Simulation summary

Compound; Case; Functional; Remark; Segregation energy from an interstitial site in bulk Ru (negative if bound) (most stable site) [eV]
B at the symmetric [1-210] tilt grain boundary with (20-21) boundary plane in hcp Ru; 0.72 nm² per solute atom; PBEsol; the same calculation in r2SCAN missed its lab check; -1.63